Calculated properties

diamond cubic silicon [Fd-3m], Pd on a lattice site (PdSi), charge +1, spin 1/2, about C3v symmetry, nucleus: Pd with 4 Si at 2.38 to 2.40 Å, part of the defect, 2.4 Å from the atom with the most spin
functional: DFT-HSE06
remark: transition-metal guests' couplings missed their lab check; the orbital term is left out, and may be large
principal ¹⁰⁵Pd hyperfine value (smallest in size): 22.0 MHz
principal ¹⁰⁵Pd hyperfine value (middle in size): 22.0 MHz
principal ¹⁰⁵Pd hyperfine value (largest in size): -50.9 MHz
core-polarization part of the isotropic ¹⁰⁵Pd hyperfine coupling: 2.30 MHz